First-principles data

[r2SCAN] triclinic Rb2MgZn2Si2H10(010) surface (space group P-1) (remark: perhaps lowered by a distortion): surface energy σ = 0.20 J/m²